e + Co(CO)2(NO)(NH3) → NH3 + Co(CO)2(NO)+ + 2e (dissociative ionization, gas phase) by B2GP-PLYP-D3(BJ)//ωB97X-D3(BJ) (remark: not checked against measurements) => 0 K thermochemical limit for the reaction 8.34 eV
the reaction AlCl* + H* → Al* + HCl* on Al/Sc-terminated Al3Sc(111) by harmonic transition-state theory on rev-vdW-DF2 (remark: this method missed its lab check on barriers; only an estimate, as no saddle converged) => log₁₀(k_1/s⁻¹), forward step, per site with θ = 1 for each adsorbed reactant, T = 200 °C -4.4, log₁₀(k_1/s⁻¹), forward step, per site with θ = 1 for each adsorbed reactant, T = 300 °C -1.2, log₁₀(k_1/s⁻¹), forward step, per site with θ = 1 for each adsorbed reactant, T = 400 °C 1.1, log10 of the reverse rate coefficient in s⁻¹ per surface site at 300 °C, for unit coverages of the reacting species 12.7
SrPdIn in Pnma, r2SCAN structure, axes b < a < c by r2SCAN + SOC + Boltzmann transport with a constant mean free path (remark: not checked against measurements) => three-axis average of the transverse orbital MR at a field-mean free path product of 100 T nm 4.1 %, three-axis average of the transverse orbital MR at a field-mean free path product of 1000 T nm 96 %, orbital magnetoresistance with field parallel to current (average of three axes, B times mean free path = 100 T nm) 1.4 %, orbital magnetoresistance with field parallel to current (average of three axes, B times mean free path = 1000 T nm) 23 %
titanium disilicide (TiSi2) in Fddd, (113) face, outer planes as cut: Si/Si/Ti/Ti at depths of 0.0/0.6/0.8/1.4 Å, axes: 4.8 × 8.3 × 8.5 Å by rev-vdW-DF2 (remark: not checked against measurements) => electron work function 4.66 eV [measured: TiSi2 (Fddd): work function = 4 eV (approximate mid-value of reported values)]
decomposition of surface-bound CH3NCH2 to surface-bound CH3N and CH2 on aluminum-terminated Al3Ta(110) by harmonic transition-state theory on RPBE//rev-vdW-DF2 => decadic logarithm of the forward rate coefficient in s⁻¹ at 200 °C 4.3, decadic logarithm of the forward rate coefficient in s⁻¹ at 300 °C 6.1, decadic logarithm of the forward rate coefficient in s⁻¹ at 400 °C 7.3, log10 of the reverse rate coefficient in s⁻¹ per surface site at 300 °C, for unit coverages of the reacting species -1.0, log10 of the reaction probability per incident gas molecule at 300 °C -6.6
Ruddlesden–Popper (RP) compound Sr4Ti3O10, (001) film clamped to the lattice of SrMoO3, space group Aea2, the ideal Ruddlesden-Popper cell's axes a ≤ b, single domain at 0 K and fixed strain by GGA-PBEsol (remark: the same calculation in r2SCAN+rVV10 missed its lab check; the cell is polar, so this may be a frozen ferroelectric's response) => avg. static dielectric constant κ 76.7, static k value in the film thickness direction 31.8, static relative permittivity along the a axis 99.2, ε_b(0) 99.2, static dielectric tensor component ε_cc 31.8
cyclo[CH(O)CHCHCHCHCHCHCH]* + O* → cyclo[C(O)CHCHCHCHCHCHCH]* + OH* on Cu(111) by r2SCAN+rVV10//rev-vdW-DF2 (remark: the same calculation in rev-vdW-DF2 missed its lab check) => E_act vs. separately adsorbed reactants 1.35 eV
buckled-dimer Si0.5Ge0.5(100)p(2×2) surface without adsorbates, C atom (in C4H10Al; bonded to 3 H and C; one of 2 alike) of reacted AlEt3 (split into C4H10Al (on Ge) and C2H5 (on Si)), coverage 0.82 per nm² by PBEsol ΔSCF on r2SCAN+rVV10 geometries (remark: its lab check passed, but had no case like this; one random arrangement of the alloy; other products may be lower) => C 1s core-electron binding energy (CEBE) from the adsorbate-free substrate's vacuum level on a scale anchored to one measured line 289.34 eV
a vacancy of S beside a vacancy of S across the layer in free-standing monolayer SnS (puckered) by rev-vdW-DF2 (remark: a further charge may be stable) => stable charge state at midgap Fermi level 0.00 e
monoclinic gallium oxide, As substitutional on Ga, octahedral Ga site, neutral by HSE => on-site force constant of As along the softest direction 14.3 eV/Å², As self-force constant in the principal direction of intermediate stiffness 18.4 eV/Å², maximum principal value of the onsite force-constant tensor Φ_ii of the arsenic atom 21.7 eV/Å²
amorphous Al2O3 surface with an OH density of 7.2 nm⁻², MoOF4 adsorbed on a full inhibitor layer of acetylacetone (enol) (bound by Hacac + OH* → C5H7O2* + H2O; 3.6 per nm²), less one molecule per cell,, 1.11 nm² cell, gas at 10 Pa by transition-state theory on rev-vdW-DF2//r2SCAN+rVV10 (remark: not checked against measurements; one patch of a glass that a learned potential made; the slab has a lower form; with estimated vibrations) => log10 of the equilibrium fractional coverage of the molecular (non-dissociated) precursor state at 400 °C, ignoring its reactions -7.1
decomposition of adsorbed SiI3N(C(CH3)(NCH3))(CH3) to adsorbed N,N'-dimethylacetamidinate and adsorbed SiI3 over Si-terminated CoSi2(111), Me-amd: N,N'-dimethylacetamidinate by RPBE//rev-vdW-DF2 (remark: not checked against measurements; a lower, chelated state may have been missed) => ΔE of reaction with adsorbates at infinite separation -1.08 eV
amorphous indium gallium zinc oxide with an atomic ratio of In:Ga:Zn = 4:2:3, 12 O atoms (those within 4 Å of the defect) at an O vacancy (charge +2; the missing O was bonded to 2 In and 2 Zn; nearest metals Zn at 2.3 Å, In at 2.5 Å, Zn at 2.6 Å, In at 3.1 Å and In at 3.3 Å) by r²SCAN (remark: not checked against measurements; a learned potential made the glass; without the cell's charged background, about 0.2 eV higher per unit of positive charge) => mean O 1s ΔBE (initial state, same atoms, defective minus defect-free) 0.19 eV
HF-adsorbed hydroxylated wurtzite ZnO(0001) slab with 5.6 bridging OH/nm², coverage 0.92 per nm², intact by rev-vdW-DF2//r2SCAN+rVV10 (remark: not checked against measurements; the slab has an unscreened polarization field; at best metastable, as a reacted form is lower in r2SCAN+rVV10) => E_ads (negative for stable adsorption) -0.38 eV
a 4-atom Mg cluster on Si(111), with one H on each top Si atom, lowest form found, unreacted with the surface by r2SCAN+rVV10 (remark: this method missed its lab check; a larger cell may hold a lower, longer shape; rests on an intact structure that is metastable against reacting with the surface) => binding energy per atom relative to isolated adatoms (positive = bound) 0.41 eV, detachment energy of one atom to an isolated adatom 0.80 eV, formation energy per metal atom (reference: bulk metal) 1.30 eV, cluster binding energy per atom with respect to atoms in vacuum (> 0 if bound) 0.52 eV, fragmentation energy into adsorbed clusters of 2 and 2 atoms 1.23 eV
wurtzite-type GaN with dysprosium substituted on 8.33% of the cation sites, stress-free, one quasi-random Ga44Dy4N48 cell, uniform polarization reversal through the layered hexagonal structure by HSE06 on r2SCAN+rVV10 geometries (remark: 4f levels left out) => calculated bandgap energy (at the transition state) 2.55 eV